First-principles data

tetragonal SrTiO3 [I4/mcm], Nb on Ti's site, charge +1, atom: Sr with 12 O at 2.65 to 2.88 Å, 3.4 Å from the defect / r2SCAN ΔSCF (remark: such values missed their lab check, which had only other elements) / Sr 3d core-electron binding energy shift (ΔCEBE) relative to the pristine lattice 0.05 eV / initial-state component of the strontium 3d XPS chemical shift, referenced to the defect-free host 0.04 eV / ΔE_B(Sr 3d) due to final-state effects (vs. the pristine host) 0.01 eV
non-crystalline In-Ga oxide of metal composition In:Ga = 1:5, O atom (bonded to 3 Ga; 2.93 Å from the defect) at an O vacancy holding one H (charge +1; as H on metal; the missing O was bonded to 3 Ga; nearest metals Ga at 1.9 Å, Ga at 2.2 Å, Ga at 2.5 Å, Ga at 3.4 Å and Ga at 3.4 Å) / r2SCAN meta-GGA (remark: such values missed their lab check; a learned potential made the glass; includes a lasting rearrangement of the glass) / nuclear quadrupole coupling constant C_Q of ¹⁷O 4.43 MHz / EFG asymmetry parameter η 0.40
Al2SiO5 on GaN(0001), N atom (bonded to 4 Ga at 1.89 to 2.04 Å; 1.9 Å from the defect's centre; 1.5 Å into the GaN from the interface at the Ga face (0001) of GaN) at a Ga dangling bond (backed by three N) (charge +1; 1.2 Å into the GaN from the interface at the Ga face (0001) of GaN) in a stack / PBEsol ΔSCF on HSE06 geometries (remark: atoms' shifts narrowly missed their lab check; one small model of the interface) / N 1s XPS peak shift towards higher binding energy from the mean peak position inside defect-free GaN 0.95 eV / N 1s initial-state shift with respect to the average binding energy in the interior of the GaN without the defect 0.94 eV / ΔE_B(N 1s), final-state component, referred to the average line inside the GaN in the defect-free structure 0.01 eV
SiO2 on 4H-SiC(0001) and (000-1), C atom (bonded to 4 Si at 1.83 to 2.18 Å; 3.1 Å from the defect's centre; 1.3 Å into the 4H-SiC from the interface at the Si face (0001) of 4H-SiC) at a C vacancy (charge -2; 3.8 Å into the 4H-SiC from the interface at the Si face (0001) of 4H-SiC) in a stack / PBEsol ΔSCF on HSE06 geometries (remark: atoms' shifts narrowly missed their lab check; one small model of the interface) / C 1s core-level shift relative to the same atom in the defect-free structure -1.35 eV / initial-state contribution to the C 1s core-level shift relative to the same atom without the defect -1.15 eV / final-state relaxation contribution to the C 1s BE shift vs. the same atom with no defect -0.20 eV
Cl diffusion along the Σ11 (113)[1-10] symmetric tilt grain boundary in fcc Cu / DFT (PBEsol) (remark: the same calculation in r2SCAN missed its lab check) / diffusion barrier of the Cl_CuV_Cu pair along [1-10] 0.97 eV / diffusion barrier of the Cl_CuV_Cu pair along [33-2] 1.27 eV / chlorine interstitial or interstitialcy migration barrier in the [1-10] direction 0.55 eV / chlorine interstitial or interstitialcy migration barrier in the [33-2] direction 1.11 eV
HfO2 (amorphous, 6.7 surface OH per nm²), O atom (in a molecule with no bond to the surface; bonded to H and S; donating an H bond to O) of intact adsorbed MeSO3H, surface concentration Γ = 0.84 nm⁻² / r2SCAN ΔSCF on r2SCAN+rVV10 geometries (remark: not checked against measurements; one small patch, and a learned potential made the glass; at best metastable, as a reacted form is lower) / core-level O 1s binding-energy shift (relative to O bonded to H and S in gaseous MeSO3H) -2.60 eV / initial-state part of the O 1s shift (relative to O bonded to H and S in gaseous MeSO3H) -0.84 eV / final-state (screening) part of the O 1s shift (relative to O bonded to H and S in gaseous MeSO3H) -1.76 eV
TiO2:Er,F (rutile, 1 Er_Ti + 1 F_O in 8 f.u.), lowest in energy of the arrangements tried, relaxed to σ_ij = 0, Cm space group, indexed on the ideal rutile cell with a ≤ b / DFT (PBEsol) (remark: not checked against measurements; functionals disagree on how polar it is; undoped rutile TiO2 comes out much too soft; includes local shifts around the defects) / mean Ti polar displacement ⟨u_a⟩ 0.051 angstrom / mean Ti polar displacement along the b axis 0.051 angstrom / mean Ti polar displacement along the c axis 0.005 angstrom / ionic dipole moment per unit volume from formal charges 13.1 μC/cm2
SiH3SiH2 adsorbed on Ni/Si-terminated NiSi(111) precovered with 1.9 dmap per nm², 1.54 nm² cell, dmap: 1-dimethylamino-2-propoxide / RPBE//rev-vdW-DF2 (remark: the same calculation in rev-vdW-DF2 missed its lab check on clean surfaces; the layer has a lower arrangement that the search missed) / formation energy (reference species: SiH4(g), H2(g)) -0.18 eV
reaction Ni(CH2CHCH2)2* → Ni(CH2CHCH2)* + CH2CHCH2* on the Al/Ni termination of NiAl(110) precovered by CH3CH(CH2)CH3 at 2.1 per nm², in-plane cell area 0.94 nm² / RPBE//rev-vdW-DF2 (remark: the top lies below the separated reactants or products) / transition-state level on the energy profile, with the gas-phase reactant as zero 1.40 eV / coverage-induced shift of the transition-state energy from its clean-surface value, both relative to the gas phase 0.92 eV
fluorinated (-111) facet of m-ZrO2 carrying 18.0 F per square nanometre, ligand transfer F* + NbCl5 → Cl* + NbFCl4, which hands Cl to a top Zr atom (originally bonded to 5 F and 3 O), surface area of 1.33 nm² per cell / HSE06-D3(BJ)//r2SCAN+rVV10 (remark: r2SCAN+rVV10 missed its lab check on barriers; a higher saddle may lie on the way; other bonds change too; the product has a lower form; the starting site has a lower form; the surface is metastable, as it has a lower form) / overall activation energy with desorption included, taken as the largest climb from any state to a later one 1.84 eV
V_O near the interface of an amorphous Al2O3 layer on bixbyite In2O3(001), 3-coordinated site (all Al) in amorphous Al2O3, 5.1 Å away from interface 2 / HSE06 hybrid DFT (remark: one site in one model; one charge is only metastable; a nearby site is lower; a lower state of another sort isn't counted; the defect moves or rebonds away from this site; a lower structure may be missing; this method missed its lab check) / E(+2/+1) − E_V in bixbyite In2O3 4.56 eV / transition level below conduction band of bixbyite In2O3 (+2/+1) -1.96 eV / trap energy E_T − E_V for the +2/+1 transition, with respect to the a-Al2O3 valence band 4.30 eV / (+2/+1) charge transition level below the CBM of amorphous Al2O3 1.13 eV / E(+2/0) − E_V in bixbyite In2O3 4.13 eV / transition level below conduction band of bixbyite In2O3 (+2/0) -1.53 eV
the reaction hfac* + HCOOH* → Hhfac* + HCOO* on Ir(100), Hhfac: hexafluoroacetylacetone (enol), hfac: hexafluoroacetylacetonate / rev-vdW-DF2 (remark: this method missed its lab check) / activation energy relative to the separately adsorbed reactants 0.16 eV
WOCl4 adsorbed on Si-terminated tetragonal WSi2(112) precovered with 4.8 CH3 per nm², 1.24 nm² cell / RPBE//rev-vdW-DF2 (remark: the same calculation in rev-vdW-DF2 missed its lab check on clean surfaces; includes a transfer of charge that depends on the cell, and is probably overstated; an adsorbed state may be short-lived; it binds differently on the clean surface) / shift in adsorption energy vs. the clean surface (positive if weaker) 0.79 eV
the aqueous cleavage of the Hf-O bond of HfF3-OHf(OH)3 (a cluster model of HfO2) by HF2⁻, 3 further explicit waters, etchant at 1 mol/L, a path on which the metal first binds the new group / LC-ωPBE-D3(BJ)/SMD//B3LYP-D4 (remark: this method missed its lab check; includes the metal's uptake of water; the metal may hold too few waters; forms with a further bridge, which can be much lower, were left out) / ΔG of the reactant complex vs. separated reactants (25 °C) -103.0 kJ mol⁻¹ / ΔG‡(TS1) vs. separated reactants (Hf–F formation + H transfer, 25 °C) -75.6 kJ mol⁻¹ / relative Gibbs energy of intermediate 1 (bond intact, new group other than H2O on the metal center, 25 °C, separated reactants = 0) -175.3 kJ mol⁻¹ / G_rel of the second TS (H transfer and Hf–F bond formation, 25 °C, zero at the isolated reactants) -131.5 kJ mol⁻¹ / Gibbs free energy change at 25 °C from the separated reactants to the second intermediate, with the bond intact and a new non-water ligand on the metal center -200.4 kJ mol⁻¹ / Gibbs free energy change from the isolated reactants to transition state 3 (hafnium–oxygen bond scission) at 25 °C -140.3 kJ mol⁻¹
La_Zr–V_O pair at the 180° domain wall lying in the (100) plane of the polar o-phase (Pca2₁) of ZrO2, tetragonal sense reversed at the wall, polar layers in step, q = +1, defect at (0, 0, 0) and (-0.25, -0.25, 0.25) of the non-polar parent cell, 3-fold O, 51 Å²/defect of wall, moving wall with O passing the cation plane / r2SCAN+rVV10 (remark: not checked against measurements) / domain-wall motion barrier without the defect, for the same wall area 0.077 eV
second transition state in the aqueous oxidation of the Si-Si bond of SiH2-Si on an edge of a ten-atom cage cut from silicon and capped with H, as on a (100) face (a cluster model of silicon) by peracetic acid with HF, 3 further explicit waters, etchant at 1 mol/L, its parts already together, multistep oxidation; at this point: Si-O forms, Si-Si breaks and O-O breaks / B3LYP-D4/C-PCM / interatomic distance r(Si-Si) for the bond to the departing group 2.435 angstrom / absolute value of the imaginary frequency 437 cm⁻¹
the reaction Al(Me-amd)(C2H5)2* → Al(Me-amd)(C2H5)* + C2H5* on Al/Ru-terminated RuAl(110), Me-amd: N,N'-dimethylacetamidinate / r2SCAN+rVV10//rev-vdW-DF2 (remark: the same calculation in rev-vdW-DF2 missed its lab check; the slab's lower magnetic state isn't used) / E_TS − E_IS, with the adsorbed reactant as initial state 0.46 eV / transition-state level on the energy profile, with the gas-phase reactant as zero -2.34 eV
fluorinated (-111) facet of m-HfO2 carrying 18.3 F per square nanometre, reaction Hf* + 4 F* + 3 NH3(g) → Hf vacancy + HfF(NH2)3(g) + 3 HF(g) at a top Hf atom (originally bonded to 6 F; already out on the surface, 6.3 Å from its lattice site), reconstructed surface, 1.31 nm² cell / HSE06-D3(BJ)//r2SCAN+rVV10 (remark: r2SCAN+rVV10 missed its lab check on which materials etch; the surface has many rebuilt forms, and lower ones may exist; the surface is metastable, as it has a lower form) / energy change of the overall reaction per etched atom 5.91 eV
Ag on Sn's site in free-standing monolayer SnO / dielectric-dependent range-separated hybrid r2SCAN (remark: the defect holds the carrier little better than the perfect sheet does; a charge is only barely stable; such values missed their lab check) / (0/+1) charge transition level above the VBM 0.93 eV / (0/+1) charge transition level below the CBM 4.69 eV / ε(+1/0) vs. vacuum -6.12 eV
amorphous InGaZnO_x (In/Ga/Zn molar ratio 2/3/1), O atom (bonded to 1 In and 2 Ga; 3.22 Å from the defect) at an O vacancy (charge +2; the missing O was bonded to 2 In and 2 Zn; nearest metals In at 1.8 Å, Zn at 2.0 Å, Zn at 2.3 Å, In at 3.0 Å and Ga at 3.3 Å) / r2SCAN meta-GGA (remark: not checked against measurements; a learned potential made the glass; without the cell's charged background, about 0.2 eV higher per unit of positive charge; with the core hole its sign may differ) / initial-state O 1s core-level binding energy shift relative to the O average in the defect-free film 0.21 eV / O 1s binding energy shift without final-state effects, relative to the same atom in the absence of the defect -0.06 eV
hydroxylated rutile SnO2(110), with 4.7 terminal OH and 4.7 bridging OH per nm², surface O atom (bonded to H and Sn, and to Ga of the adsorbate; donating an H bond to O; 0.1 Å above the adsorbate-free surface's top heavy atom) beside the adsorbed product of the step O-H* + GaEt3 → O-GaEt2* + C2H6, coverage 0.78 per nm² / r2SCAN+rVV10 (remark: the product may have lower forms) / bond distance R(O–H) 0.98 angstrom / bond distance R(O–Sn) 2.09 angstrom / bond length between surface O and adsorbate Ga 2.02 angstrom / H-bond distance between its own H and the accepting O atom 2.10 angstrom
clean (100) surface of MgO, surface O atom (bonded to 5 Mg, and to Si of the adsorbate; 0.1 Å above the adsorbate-free surface's top heavy atom) beside intact adsorbed SiH3(NMe2), surface concentration Γ = 0.71 nm⁻² / HSE06 ΔSCF on r2SCAN+rVV10 geometries (remark: its lab check passed, but had no case like this) / O 1s core ionization energy (relative to the vacuum level of the surface with no adsorbate, calibrated using one experimental peak) 535.24 eV / O 1s chemical shift referenced to the substrate's own O 1s line 1.55 eV
GaSb (space group F-43m) doped with 5.5×10²⁰ cm⁻³ Si occupying 3.12% of the Sb sublattice, periodically repeated neutral impurity, at the pure host's r2SCAN+rVV10 lattice constants, SOC not included / r2SCAN meta-GGA (remark: not checked against measurements) / energy of the L valley above the CBM (undoped) 0.194 eV / L-valley energy shift with respect to the CB edge due to doping -0.010 eV / height of the valley at 0.81 of the Γ-to-X distance above the bottom of the conduction band in the pure host 0.557 eV / change in E_valley − E_c on doping for the conduction valley at k = 0.81 ΓX -0.013 eV
AlH(CH3)2 + SiH(CH3)3 → AlH2(CH3) + Si(CH3)4 (gas-phase ligand exchange) / transition-state theory with Eckart tunneling on PBE0-D3(BJ)//ωB97X-D3(BJ) (remark: not checked against measurements) / log10 of the high-pressure-limit rate constant (cm³ molecule⁻¹ s⁻¹) at 100 °C -26.7 / log10 of the high-pressure-limit rate constant (cm³ molecule⁻¹ s⁻¹) at 200 °C -24.3 / log10 of the high-pressure-limit rate constant (cm³ molecule⁻¹ s⁻¹) at 300 °C -22.6 / log10 of the high-pressure-limit rate constant (cm³ molecule⁻¹ s⁻¹) at 400 °C -21.4